Simulation summary

1. Mo(110), with half a layer of O in threefold hollows (2×1), O atom (in O4Ru; bonded to Ru) of reacted RuO4 (split into O3Ru (on Mo) and O (on Mo)), coverage 0.89 per nm²: r²SCAN ΔSCF on r²SCAN+rVV10 geometries (remark: its lab check passed, but had no case like this; other products may be lower) O 1s core-level binding energy (CLBE, Fermi-level reference, aligned to one measured peak) 529.41 eV
2. (101) surface of α-cristobalite SiO2 with a single-silanol density of 4.9 nm⁻², surface O atom (bonded to H and Si, and to Hf of the adsorbate; level with the adsorbate-free surface's top heavy atom) beside the adsorbed product of the step O-Hf(NEtMe)3* + H2Se → O-Hf(NEtMe)2(SeH)* + HNEtMe (earlier: Hf(NEtMe)4 binds at O-H and loses NEtMe as HNEtMe), surface coverage 0.61 nm⁻²: PBEsol ΔSCF on r²SCAN+rVV10 geometries (remark: its lab check passed, but had no case like this; the product may have lower forms) O 1s core ionization energy (relative to the vacuum level of the surface with no adsorbate, calibrated using one experimental peak) 538.80 eV, O 1s binding energy shift relative to the substrate peak 0.86 eV
3. am-HfO2 with a surface OH concentration of 6.7 per nm², surface O atom (bonded to 3 Hf; 3.9 Å below the adsorbate-free surface's top heavy atom) beside intact adsorbed AlMe3, surface coverage 0.84 nm⁻²: r²SCAN ΔSCF on r²SCAN+rVV10 geometries (remark: its lab check passed, but had no case like this; one small patch, and a learned potential made the glass; a bond of the surface opens) O 1s core ionization energy (relative to the vacuum level of the surface with no adsorbate, calibrated using one experimental peak) 534.28 eV, O 1s binding energy shift relative to the substrate peak -0.07 eV, O 1s CLS in the initial-state approximation, relative to the substrate peak -0.14 eV, relaxation contribution to the O 1s chemical shift with respect to the substrate peak 0.07 eV
4. am-Al2O3 with a surface OH concentration of 7.2 per nm², surface O atom (bonded to 3 Al, and to Hf of the adsorbate; 1.7 Å below the adsorbate-free surface's top heavy atom) beside intact adsorbed HfI4, surface coverage 0.90 nm⁻²: PBEsol ΔSCF on r²SCAN+rVV10 geometries (remark: its lab check passed, but had no case like this; one small patch, and a learned potential made the glass; the surface is metastable, as it has a lower form; a bond of the surface opens) O 1s core ionization energy (relative to the vacuum level of the surface with no adsorbate, calibrated using one experimental peak) 535.96 eV, O 1s binding energy shift relative to the substrate peak -0.08 eV
5. bare TiN(100), O atom (bonded to 2 H, and to Ti of the surface) of intact adsorbed H2O, coverage 0.86 per nm²: PBEsol ΔSCF on r²SCAN+rVV10 geometries (remark: its lab check passed, but had no case like this) O 1s core-level binding energy (CLBE, Fermi-level reference, aligned to one measured peak) 534.08 eV
6. am-InGaZnO4 with a surface OH concentration of 6.9 per nm², surface O atom (bonded to Ga, and to Si of the adsorbate; 0.6 Å below the adsorbate-free surface's top heavy atom) beside the adsorbed product of the step O-H* + Si(OEt)4 → O-Si(OEt)3* + EtOH, surface coverage 0.86 nm⁻²: PBEsol ΔSCF on r²SCAN+rVV10 geometries (remark: its lab check passed, but had no case like this; one small patch, and a learned potential made the glass; the surface is metastable, as it has a lower form; the product may have lower forms) O 1s core ionization energy (relative to the vacuum level of the surface with no adsorbate, calibrated using one experimental peak) 535.87 eV, O 1s binding energy shift relative to the substrate peak 1.23 eV
7. p(2×2)-O/Ir(111) (0.25 ML, fcc hollow), O atom (in OH; bonded to H, and to 2 Ir of the surface; donating an H bond to O) of reacted H2O2 (split into 2 × OH (on Ir)), surface coverage 0.98 nm⁻²: RPBE ΔSCF on r²SCAN+rVV10 geometries (remark: other products may be lower) O 1s core-level binding energy (CLBE, Fermi-level reference, aligned to one measured peak) 530.22 eV
8. clean (010)-oriented NiSi surface (Pnma convention, b shorter than a and c), O atom (bonded to H and C, and to Si of the surface; donating an H bond to O) of intact adsorbed acetylacetone (enol), surface coverage 0.89 nm⁻²: RPBE ΔSCF on r²SCAN+rVV10 geometries (remark: its lab check passed, but had no case like this; the thin slab distorts; the surface is metastable, as it has a lower form) O 1s core-level binding energy (CLBE, Fermi-level reference, aligned to one measured peak) 533.29 eV